DFT results

According to optB88-vdW//r2SCAN+rVV10, HfCl4 adsorbed on a full inhibitor layer of 1,3-dimethylimidazol-2-ylidene (bound by IMe + H* → C5H9N2*; 0.7 per nm²) on amorphous SiO2 with 4.1 OH/nm² (surface cell area 1.45 nm²) (remark: not checked against measurements; includes a rearrangement of the surface; one patch of a glass that a learned potential made; the slab has a lower form) has an adsorption energy of the intact molecule, negative when bound of -2.23 eV. At the HISS level, Cl on O's site in amorphous InGaZnO4 (at an O site originally bonded to Ga at 1.92 Å, Zn at 1.94 Å, Zn at 1.99 Å, Zn at 2.06 Å, Fermi level at the conduction band minimum, against ½Cl2 and ½O2) (remark: a learned potential made the glass; not checked against measurements; one site in one model) shows an E^f (q = +1) of 1.99 eV and an E^f (q = -1) of 3.81 eV. At the r2SCAN level, sulfur at the Σ5 (310)[001] symmetric tilt grain boundary in bcc molybdenum (solute swapped for a Mo atom 1.2 Å from the plane of the boundary, one per 0.78 nm² of boundary area) (remark: this method missed its lab check) shows an impurity segregation energy with respect to the substitutional position in bulk Mo (negative = attractive) of -1.69 eV. According to BEEF-vdW on rescaled rev-vdW-DF2 geometries, one zinc atom incorporated on the titanium sublattice of C54-type TiSi2 at 4.7 Å below the silicon-terminated (111) face (unit cell with a < b < c) (remark: the same calculation in rev-vdW-DF2 missed its lab check on pure metals; the clean surface is partly reconstructed) has a substitution energy of Zn for Ti relative to bulk Zn and bulk Ti of 3.44 eV. At the PBEsol (partly with r2SCAN force constants) + T-matrix level, hydrogen incorporated on the nitrogen sublattice in hexagonal indium mononitride (in the q = +2 charge state) (remark: not checked against measurements; the defect's scattering is probably a little low; a weak resonance can come from the cell's size; the host's gap nearly or wholly closes in this functional; rough, as an atom is too loosely held to be harmonic) shows a phonon-scattering resonance frequency f_res of 1.4 THz. According to r2SCAN, a Ga atom (bonded to 4 O; 3.21 Å from the defect) at an O vacancy holding one H (charge +1; as H on metal; the missing O was bonded to 3 Ga; nearest metals Ga at 1.8 Å, Ga at 2.0 Å, Ga at 2.3 Å, Ga at 3.1 Å and Ga at 3.2 Å) in am-Ga2O3 (remark: such values missed their lab check; a learned potential made the glass) has a ⁷¹Ga QCC (C_Q) of 18.1 MHz and an EFG tensor asymmetry of 0.79. According to B2GP-PLYP-D3(BJ)//ωB97X-D3(BJ), the gas-phase ion-pair formation e⁻ + Si(CF3)2 → Si(CF3)⁺ (rearranged) + CF3⁻ + e⁻ (remark: not checked against measurements) has a thermodynamic threshold energy at 0 K of 7.75 eV. According to PBEsol on HSE06 geometries, the platinum-oxygen pair (Pt_Si–O_i) in diamond cubic elemental silicon (charge +1, spin 1/2, about Cs symmetry, nucleus: Si with 4 Si at 2.35 to 2.36 Å, 5.84 Å from the atom with the most spin, mean of 2 alike) (remark: probably depends on the cell's size) has a Voronoi atomic spin population ρ of 0.019 electrons. At the rev-vdW-DF2 level, a substitutional H atom in the top layer of W(110) (H sits at the side of the vacancy, whose formation is included) (remark: metastable, as the impurity lies lower away from the site) shows a H height above the topmost atoms of the clean surface of 0.87 angstrom, a distance of H from the ideal lattice position of 1.70 angstrom, a H–W NN distance of 1.91 angstrom, a H Bader charge of -0.43 e and a maximum host-atom displacement of 0.09 angstrom. According to r2SCAN, gallium mononitride (GaN) (space group #186) (wurtzite, (0001)[1-100] shear at a fixed hydrostatic pressure of 8 GPa, other stress components relaxed, stress and strain relative to the hydrostatic state) has a ΔV/V_0 at shear strain γ = 1.4% of 0.0 %, a ΔV/V_0 at shear strain γ = 3.5% of 0.0 %, a ΔV/V_0 at shear strain γ = 7% of -0.1 %, a ΔV/V_0 at shear strain γ = 10.5% of -0.3 %, a ΔV/V_0 at shear strain γ = 14% of -0.5 % and a ΔV/V_0 at shear strain γ = 17.5% of -0.8 %. According to r2SCAN ΔSCF on HSE06 geometries, the mean line of the regular Si atoms inside the amorphous SiO2 on the channel's upper face in a stack of HfO2/SiO2/Si(001) stack with Al doping in the dielectric (remark: one small model of the interface; includes this model's interface dipole) has a Si 2p core-electron binding energy (CEBE) from the Si VBM, with one-line calibration to experiment of 102.87 eV. At the r2SCAN-D4//ωB97X-D3(BJ) level, BrF3 → BrF2 + F (gas phase) (remark: not checked against measurements) shows a dissociation energy at 0 K of 2.33 eV. At the one-shot HSE06 on r2SCAN+rVV10 orbitals and geometries level, a free-standing (100) film of 5 cation layers cut from polar orthorhombic (Pca21) HfO2 (polar axis c, bare) (remark: not checked against measurements) shows a surface energy γ (mean of both faces) of 1.52 J/m2, an energy with respect to the bulk monoclinic (P21/c) phase of 550.3 meV per cation and a polymorph energy of the bulk from which the slab was cut, measured from the monoclinic (P21/c) bulk of 71.9 meV per cation. According to r2SCAN+rVV10, a full inhibitor layer of ethanethiol (bound by EtSH + OH* → C2H5S* + H2O) on amorphous Al2O3 with 7.2 OH/nm² (lateral cell area 1.11 nm², 4.5 molecules per square nanometre) (remark: one patch of a glass that a learned potential made; the full layer is unfavourable at 200 °C and 100 Pa; the slab has a lower form) has a maximum gap diameter in the layer after loss of its most weakly bound molecule of 3.9 angstrom, a projected vdW area of the molecules per unit surface area, overlaps counted once of 0.88, a largest pinhole diameter of 1.6 angstrom and a mean h_top of the molecules, measured from the surface of 2.8 angstrom. According to transition-state theory on r2SCAN+rVV10, the reaction [CH3O3S]* + Ru(tmm)(CO)3 → [CH3O3S]Ru(tmm)(CO)2* + CO (Ru(tmm)(CO)3 = tricarbonyl(trimethylenemethane)ruthenium) at a full inhibitor layer of methanesulfonic acid (bound by MeSO3H + NH2* → CH3SO3* + NH3; 3.4 per nm²) on non-crystalline Si3N4 with 4.3 surface NH2 and 4.3 surface NH per square nanometer (1.16 nm² periodic slab, gas held at 10 Pa) (remark: not checked against measurements; an unconfirmed saddle; its edge-sharing tetrahedra may be unusually reactive; one patch of a glass that a learned potential made; the slab has a lower form; with estimated vibrations) has an Arrhenius activation energy of the surface reaction starting from the adsorbed state at 250 °C of 1.95 eV, a log10 of the prefactor of the reaction from the adsorbed state in s⁻¹ at 250 °C of 13.5, a base-10 logarithm of the unimolecular rate constant from the adsorbed state in s⁻¹ at 250 °C of -5.4, a log10 of the rate constant of the reverse reaction in s⁻¹ at 250 °C of 9.5 and a lg of the reactive collision probability at the surface at 250 °C of -17.5. At the harmonic transition-state theory on r2SCAN+rVV10//rev-vdW-DF2 level, *TaCl5 + *SiI3 → *TaCl4 + *SiClI3 on Si-terminated TaSi2(10-12) (remark: the same calculation in rev-vdW-DF2 missed its lab check on barriers; further bonds break past the saddle) shows a log10 of the forward rate constant in s⁻¹ at 200 °C, per site at unit coverages of 1.4, a log10 of the forward rate constant in s⁻¹ at 300 °C, per site at unit coverages of 3.3, a log10 of the forward rate constant in s⁻¹ at 400 °C, per site at unit coverages of 4.7 and a log10 of the backward rate constant in site⁻¹ s⁻¹ at 300 °C and unit coverages of 10.7. At the ωB97X-D3(BJ) level, gaseous InCl2(OSiH3)⁺ (doublet, cation of: dichloro(siloxo)indium) (remark: the ion is at best metastable) shows a Hirshfeld partial charge on indium of 0.89 e, a Hirshfeld q_min(Cl) of -0.08 e, a most positive Hirshfeld charge on a single Cl atom of 0.04 e, a Hirshfeld charge on the siloxo ligand of 0.15 e, a Hirshfeld N_α − N_β for the In atom of 0.02 and a min. Hirshfeld spin on one Cl atom of 0.00. At the r2SCAN level, ZrO2 with the tetragonal P42/nmc structure (0% biaxial strain relative to the polar phase's (001) plane, lowest-energy orientation for this phase) (remark: not checked against measurements) shows a shortest pseudocubic lattice parameter of 5.072 angstrom, an intermediate-length cell edge in the pseudocubic setting of 5.091 angstrom and a largest of the three pseudocubic cell lengths of 5.286 angstrom. At the rev-vdW-DF2 level, Ru(CO)2 adsorbed on O-precovered Ru(0001) with 11.8 O atoms per nm² (supercell area of 1.02 nm²) shows a shortest Ru(adsorbate)–Ru(surface) bond length of 2.65 angstrom, a r_max(Ru–C), adsorbate-internal bonds of 1.86 angstrom and a C–O bond distance in the adsorbate of 1.15 angstrom. At the r2SCAN level, F at the coincidence interface of Rh(111) with N-terminated WC-type TaN(0001) (substituting for Rh 2.8 Å from the interface plane, one solute atom per 1.00 nm², matched at 16:13 surface cells, rotated by 13.9°, TaN strained by 1.5% and 1.5%) (remark: not checked against measurements; an idealized interface, with no sites tried inside the TaN) shows an impurity segregation energy with respect to the substitutional position in bulk Rh (negative = attractive) of -0.46 eV. According to LDA, w-AlN with 6.25% Zr and 2.08% compensating vacancies on the cation sublattice ((0001) film, equibiaxial strain +1%, one SQS realization, cell contents Al44Zr3N48) (remark: not checked against measurements) has a lattice parameter a of 3.165 angstrom and a cell length c of 4.881 angstrom. At the PBEsol + Landauer transport level, Mn substituting for Al at the Σ3 (111)[1-10] symmetric tilt grain boundary in CsCl-type RuAl (1.62 solute atoms per nm²) (remark: the same calculation in r2SCAN missed its lab check on pure metals' clean boundaries; the solute hardly binds there; the solute's site lies off the boundary plane; what a magnetic solute adds depends strongly on the functional; may not be converged) shows a RA of the spin-up channel alone of 3.24 fΩ m² and a spin-down channel area-specific resistance of 3.01 fΩ m².